compound  case  theory  remark  result
polar orthorhombic (Pca21) HfO$_{2}$ with Sc on 12.5% of the cation sites and compensating vacancies on 3.12% of the O sites  fully relaxed, single Hf$_{28}$Sc$_{4}$O$_{62}$ SQS  DFT-LDA  -  orientationally averaged static dielectric constant, clamped cell 21.5; ε$_{aa}$(0) at fixed strain, a being the long axis 19.3; κ along b (static, fixed strain) 21.9; ε$_{c}$ at fixed strain (static, polar axis) 23.2
tetragonal (P42/nmc) ZrO2 with Ga on 3.12% of the cation sites, Sc on 3.12% of the cation sites and compensating vacancies on 1.56% of the O sites  stress-free, one quasi-random Zr30GaScO63 cell  DFT (PBEsol)  the same calculation in r2SCAN+rVV10 missed its lab check  orientationally averaged static dielectric constant, clamped cell 45.5; ε$_{min}$^S (static, smallest principal value) 21.3; middle eigenvalue of the static dielectric tensor at fixed strain 54.0; maximum principal static dielectric constant, strain-clamped 61.1
SrHfO$_{3}$ in the perovskite structure with 1 Nb and 1 N substituting for Hf and O, respectively, per 8 f.u.  lowest-energy configuration found, zero stress, space group P1, pseudocubic axes a ≤ b ≤ c, single-domain response at 0 K and constant strain  DFT (PBEsol)  the same calculation in r2SCAN+rVV10 missed its lab check; the cell is polar, so this may be a frozen ferroelectric's response  average total (electronic + ionic) dielectric constant 33.9; static κ along the a axis 36.3; static dielectric constant along b 34.0; static dielectric tensor component ε$_{cc}$ 31.3
polar o-phase of ZrO$_{2}$ (space group Pca2_1) doped with V at 12.5% of cation sites and charge-balanced by vacancies on 3.12% of cation sites  fully relaxed, single Zr$_{27}$V$_{4}$O$_{64}$ SQS  HSE06 hybrid DFT  the polar phase is strongly distorted  orientationally averaged static dielectric constant, clamped cell 33.9; ε$_{aa}$(0) at fixed strain, a being the long axis 22.0; κ along b (static, fixed strain) 31.7; ε$_{c}$ at fixed strain (static, polar axis) 47.9